Calculated properties

optB86b-vdW predicts that Sr₂IrZn (R3m) (remark: doubtful) has a ⟨v_F⟩ of 3.768 10⁵ m/s. HISS predicts that Ti₃Zn₂Ga (P4/mmm) (-1.5% biaxial strain in the (001) plane) has an atomic volume of 15.1 Å3/atom. PBEsol predicts that Ba₂ZrTiN₄ (I4̄) has a second-order elastic constant C13 of 76.09 GPa, a second-order elastic constant C33 of 86.12 GPa, a second-order elastic constant C44 of 35.98 GPa, a VRH Poisson's ratio of 0.352, a v_L (polycrystal) of 4.924 km/s and a speed of sound (shear waves, polycrystal) of 2.353 km/s. HISS predicts that CaZnGa₂Al (I4̄m2) (+3% biaxial strain in the (001) plane) has an atomic volume of 20.3 Å3/atom. BLYP+D3 predicts that cubic dicalcium stannide (Fm3̄m) (+2% uniaxial strain along [001]) has an atomic volume of 35.0 Å3/atom. TPSS predicts that CaMgGe (F-43m) has a calculated energy band gap of 0.64 eV. MACE-MPA-0 (machine-learned potential) predicts that In₃Ga₂AlP₂As₄ (P1) has a v_L (polycrystal) of 4.601 km/s, a speed of sound (shear waves, polycrystal) of 2.444 km/s and a θ_D from the mean sound velocity of 276.2 K. r2SCAN predicts that Cs₂SeF₂Cl₄ (I4/mmm) (+0.75% uniaxial strain along [110]) has a low-frequency dielectric constant of 7.1. PBEsol gives K₂SeS (P6₃mc) (+1.5% biaxial strain in the (0001) plane) an atomic volume of 31.6 Å3/atom. MACE-MPA-0 (machine-learned potential) gives Zn₂OS (I4̄2d) (-1.2% biaxial strain in the (100) plane) an atomic volume of 15.6 Å3/atom. r2SCAN+D3(BJ) gives copper stannate (CuSnO₃) (Pmma) a magnetization M of 0.20 μB per atom. optPBE-vdW gives Hg₃Zn₂Se₅ (R3m) an atomic volume of 28.2 Å3/atom. r2SCAN predicts that TaMoN (P4/nmm) has a phonon contribution to the basal-plane electrical resistivity at 300 K of 9.070 μΩ·cm, a phonon-induced electrical resistivity in the c direction at 300 K of 67.51 μΩ·cm, a λ_e-ph of 0.424 and a mean free path l_e of conduction electrons at 300 K of 15.22 nm. r2SCAN+SOC gives HfPdAgAl (F4̄3m) (at 10 GPa) an atomic volume of 15.9 Å3/atom. LDA gives In₂SeS (Cm) (remark: doubtful: it includes the strain energy of another functional's geometry) a formation energy from the elements of -0.57 eV/atom. HSE06 predicts that Ta₃Cr (P4/mmm) (-2% biaxial strain in the (100) plane) (remark: without LO-TO splitting) has a highest Γ-point phonon frequency of 276 cm-1. DD-PBE0+SOC gives AlSiO3 (P-31m) a calculated energy band gap of 8.39 eV. rSCAN predicts that In₂AlNAs₂ (P3m1) has an electronic DOS in a window of about ±0.2 eV centered on the Fermi energy of 0.083 states/eV per atom. SevenNet-0 (machine-learned potential) predicts that gamma′-TiNi₃ has a min. optical phonon freq. at Γ (imag. as negative) of 165.9 cm-1. PBE0 predicts that InBAl₃N₅ (R3m) has a calculated energy band gap of 3.00 eV. PBEsol predicts that AuGeBi (P3m1) has an electronic DOS in a window of about ±0.2 eV centered on the Fermi energy of 0.450 states/eV per atom and a ⟨v_F⟩ of 10.33 10⁵ m/s. HSE06 gives zincblende cadmium sulfide (F4̄3m) (+6.75% shear strain between [001] and [110]) a calculated minimum direct energy gap of 1.972 eV. Experimentally, unstrained CdS (sphalerite, F-43m) has a band gap of 2.42 eV (298 K). HSE06 gives Ir₂In₂B (Immm) (at 1.5 GPa) an atomic volume of 15.6 Å3/atom. r2SCAN gives CaMgPt₂O₆ (R3) (remark: without LO-TO splitting) a highest Γ-point phonon frequency of 631 cm-1. r2SCAN predicts that Au₁₀CoNi (I4/mmm) (remark: not the ground state) has an atomic volume of 16.5 Å3/atom. HSE06 gives CrNi₅ (Cmmm) a magnetization M of 1.31 μB per atom. PET-MAD-S 1.6+D3(BJ) (machine-learned potential) gives Bi₂STeCl₂ (P3m1) (+2% uniaxial strain along [0001]) an atomic volume of 30.7 Å3/atom. r2SCAN+rVV10 predicts that ZnSn3O4 (Pmm2) has an a-axis length of 3.774 Å, a b-axis length of 7.612 Å, a c-axis lattice parameter of 4.711 Å, a density of 5.956 g/cm3 and a mean distance to the closest neighbouring atom of 2.097 Å. r2SCAN predicts that Rb₂Ag₂TiSe₄ (C222) has a relative permittivity ε_r (electronic contribution, averaged over directions) of 4.935 and a polarization-averaged long-wavelength refractive index of 2.222. HSE06 predicts that BaZn₂SiGe (Imm2) (remark: doubtful: it includes the strain energy of another functional's geometry) has a formation energy from the elements of -0.26 eV/atom. HSE06 gives wurtzite indium antimonide (+1.5% uniaxial strain along [0001], other dimensions held) a calculated minimum direct energy gap of 0.219 eV, a strain energy E_s of 2.550 meV per atom and a σ_uniaxial (tensile > 0) of 1.675 GPa. Measurements on unstrained InSb (zincblende, F-43m) find a band gap of 0.18 eV (298 K). HSE06 gives In₂AlP₃ (Cm) (remark: doubtful: it includes the strain energy of another functional's geometry) a formation energy from the elements of -0.05 eV/atom.